DFT-HSE06 predicts that Mg$_2$OSe (Pmmn) has a formation enthalpy of -2.04 eV/atom.